{"compound": "Li2PtF6", "space_group": "P42/mnm", "method": "rSCAN", "remark": "doubtful: it includes the strain energy of another functional's geometry", "energy of formation [eV/atom]": -2.36}
{"compound": "monoclinic Hf3W3C5", "space_group": "#8", "method": "PBE", "remark": "doubtful: it includes the strain energy of another functional's geometry", "energy of formation [eV/atom]": -0.50}
{"compound": "orthorhombic MnFeB2", "space_group": "#26", "method": "PBE", "remark": "doubtful: it includes the strain energy of another functional's geometry", "energy of formation [eV/atom]": -0.45}
{"compound": "tetragonal CsSeO4", "space_group": "#141", "method": "PBEsol", "energy of formation [eV/atom]": -0.88}
{"compound": "rhombohedral TaAsBr", "space_group": "#160", "system": "isolated sheet, 1 layer", "method": "r²SCAN", "remark": "doubtful: it includes the strain energy of another functional's geometry", "energy of formation [eV/atom]": -0.43}
{"compound": "GaAl4P5", "space_group": "Imm2", "method": "PET-OMAD-S+D3(BJ) (machine-learned potential)", "energy of formation [eV/atom]": -0.48}
{"compound": "Pt2SSe2Te", "space_group": "P3m1", "method": "vdW-DF-cx", "remark": "doubtful: it includes the strain energy of another functional's geometry", "energy of formation [eV/atom]": -0.35}
{"compound": "triclinic Al2PO5", "space_group": "#2", "method": "r²SCAN", "energy of formation [eV/atom]": -2.77}
{"compound": "tetragonal K2MgCl4", "space_group": "#139", "method": "PBE+D3(BJ)", "remark": "doubtful: it includes the strain energy of another functional's geometry", "energy of formation [eV/atom]": -2.07}
{"compound": "orthorhombic SrPb2BaHF7", "space_group": "#38", "method": "SevenNet-0 (machine-learned potential)", "energy of formation [eV/atom]": -2.74}
{"compound": "cubic NaBaPbReO6", "space_group": "#216", "method": "PBEsol", "energy of formation [eV/atom]": -1.89}
{"compound": "monoclinic HfTiGeSi3", "space_group": "#5", "method": "LDA", "energy of formation [eV/atom]": -0.57}
{"compound": "ScNbSi2", "space_group": "Pmn21", "method": "LDA", "remark": "doubtful: it includes the strain energy of another functional's geometry", "energy of formation [eV/atom]": -0.82}
{"compound": "orthorhombic CoNiPtSi6", "space_group": "#44", "method": "PBEsol", "energy of formation [eV/atom]": -0.53}
{"compound": "Cd3Se2Te", "space_group": "P3m1", "method": "TPSS", "remark": "doubtful: it includes the strain energy of another functional's geometry", "energy of formation [eV/atom]": -0.51}
{"compound": "monoclinic BiSb3S6", "space_group": "#8", "method": "PET-OMAD-S+D3(BJ) (machine-learned potential)", "remark": "doubtful: it relaxed to a cell whose proportions differ from the given one's by over 8%", "energy of formation [eV/atom]": -0.39}
{"compound": "Zn2PI", "space_group": "R3m", "system": "sheet, 1 layer", "method": "LDA", "remark": "doubtful: it includes the strain energy of another functional's geometry", "energy of formation [eV/atom]": -0.33}
{"compound": "monoclinic ZrTiS4", "space_group": "#7", "method": "PW91", "remark": "doubtful: it includes the strain energy of another functional's geometry", "energy of formation [eV/atom]": -1.32}
{"compound": "Hf2CSi", "space_group": "Pmn21", "method": "r²SCAN", "remark": "doubtful: it includes the strain energy of another functional's geometry", "energy of formation [eV/atom]": -0.54}
{"compound": "cubic Al4P3N", "space_group": "#215", "method": "PBEsol", "energy of formation [eV/atom]": -0.64}
{"compound": "orthorhombic Ba8Bi2AsP", "space_group": "#38", "method": "LDA", "remark": "doubtful: it includes the strain energy of another functional's geometry", "energy of formation [eV/atom]": -0.79}
{"compound": "Fe2AlB2", "space_group": "Cmmm", "method": "PET-OMat-S (machine-learned potential)", "energy of formation [eV/atom]": -0.38}
{"compound": "α-gallia", "space_group": "#167", "method": "r2SCAN+rVV10", "remark": "doubtful: it includes the strain energy of another functional's geometry", "energy of formation [eV/atom]": -2.17, "experiment": "Ga2O3 (β, monoclinic, C2/m): formation enthalpy -1089.1 kJ/mol"}
{"compound": "orthorhombic LaPt2GeSi", "space_group": "#25", "method": "r²SCAN", "remark": "doubtful: it includes the strain energy of another functional's geometry", "energy of formation [eV/atom]": -1.11}